At the r²SCAN level, Pt<sub>2</sub>InS<sub>3</sub> (P-3m1, #164) shows a formation energy of -0.53 eV per atom.
According to r²SCAN, Y<sub>2</sub>Pd<sub>6</sub>B (P4/mmm, #123) has a √⟨v_F²⟩ of 3.79 10⁵ m/s and an ω<sub>p</sub>,mid/ω<sub>p</sub>,min of 1.9.